DFT results

| compound | space group | case | theory | result |
|---|---|---|---|---|
| 6H-barium ruthenate | #194 | calcium dopant on a barium site (site 2 of 2), 1 of 6 replaced | r2SCAN meta-GGA | length of lattice vector a 5.681 Å; cell length c 13.99 Å; average distance from the dopant site to its 12 nearest neighbors 2.840 Å; atomic volume change ΔΩ/Ω0 -1.495 % |
| ordered In0.875Ga0.125As0.625Sb0.375 | #160 | - | r2SCAN meta-GGA | length of lattice vector a 4.401 Å; cell length c 86.39 Å |
| ordered AlAs0.5Sb0.5 | #166 | - | r2SCAN meta-GGA | length of lattice vector a 3.807 Å; cell length c 19.84 Å |
| Y5AgIn4 | P4/mmm | - | r2SCAN meta-GGA | length of lattice vector a 3.600 Å; cell length c 20.04 Å |